tetragonal Sr4WFe3O12 in P4/mmm by GGA-PBE -> net magnetic moment 0.55 μB/atom